DFT results

Calculations on tetragonal MgHg2CdSe4 (space group I-42m) with r²SCAN+rVV10 yield a mass-specific isochoric heat capacity at 298 K of 0.224 kJ/(kg K).
Calculations on olivine-type NaTbGeO4 with r2SCAN yield a mass-specific isochoric heat capacity at 298 K of 0.426 kJ/(kg K).
With r2SCAN, we obtain for CuPt-ordered Ga2AsP a mass-specific isochoric heat capacity at 298 K of 0.366 kJ/(kg K).
Calculations on CaY2Te4 (space group Imma) with r²SCAN+rVV10 yield a mass-specific isochoric heat capacity at 298 K of 0.233 kJ/(kg K).
Calculations on tetragonal Cu2MgO4 (space group I4_1/a) with r2SCAN yield a mass-specific isochoric heat capacity at 298 K of 0.599 kJ/(kg K).
With r2SCAN, we obtain for triclinic Mg2(SO3)(SO4) (space group P-1) a mass-specific isochoric heat capacity at 298 K of 0.806 kJ/(kg K).
Calculations on rhombohedral Sc3RhO6 (space group R-3) with r2SCAN yield a mass-specific isochoric heat capacity at 298 K of 0.560 kJ/(kg K).
With r²SCAN+U, we obtain for tetragonal Rb2KNi2F7 (space group I4/mmm) a mass-specific isochoric heat capacity at 298 K of 0.583 kJ/(kg K).